Simulation summary

hybrid DFT (HSE06) gives oxygen vacancy near the a-Al2O3/a-InGaZnO4 interface (layer: amorphous Al2O3, distance from interface 1: 2.0 Å, bonded atoms: 2 Al + 1 In) (remark: one site in one model; a metastable level; this method missed its lab check; includes rebonding) a vertical CTL (0 → +1) referenced to the VBM of a-InGaZnO4 of 0.56 eV, a lattice relaxation energy following the vertical 0 → +1 transition of 1.80 eV and an offset ΔQ of the potential energy minima in the configuration coordinate diagram, +1/0 of 15.0 amu^½ Å.

hybrid DFT (HSE06) gives oxygen vacancy near the a-SiO2/a-InGaZnO4 interface (at a depth of 4.3 Å in amorphous InGaZnO4 from interface 2, 4-fold coordinated by Zn) (remark: one site in one model; a metastable level; the glass itself may hold the carrier; includes a wider rearrangement of the stack; this method missed its lab check; includes rebonding) a vertical CTL (+1 → 0) referenced to the VBM of a-InGaZnO4 of 3.39 eV, a lattice relaxation energy following the vertical +1 → 0 transition of 0.98 eV, a vertical CTL (0 → +1) referenced to the VBM of a-InGaZnO4 of 0.33 eV, a lattice relaxation energy following the vertical 0 → +1 transition of 2.08 eV and an offset ΔQ of the potential energy minima in the configuration coordinate diagram, +1/0 of 20.3 amu^½ Å.

hybrid DFT (HSE06) predicts that oxygen vacancy near the a-HfO2/a-InGaZnO4 interface (site with 1 Ga, 2 In and 1 Zn neighbors in amorphous InGaZnO4, 6.4 Å away from interface 1) (remark: one site in one model; a metastable level; the glass itself may hold the carrier; this method missed its lab check; includes rebonding) has a vertical CTL (+1 → 0) referenced to the VBM of a-InGaZnO4 of 3.09 eV, a lattice relaxation energy following the vertical +1 → 0 transition of 1.12 eV, a vertical CTL (0 → +1) referenced to the VBM of a-InGaZnO4 of 0.56 eV, a lattice relaxation energy following the vertical 0 → +1 transition of 1.41 eV and an offset ΔQ of the potential energy minima in the configuration coordinate diagram, +1/0 of 11.6 amu^½ Å.